LiLa₂FeO₆ [R3̄, #148], -1.5% [0001] uniaxial strain; WC (remark: not the ground state); maximum local spin moment 2.276 Bohr magnetons
Ce₂CN₂O₂ [P3̄m1, #164], constrained to the Sm₂CN₂O₂ lattice; HSE06; maximum local spin moment 0.920 Bohr magnetons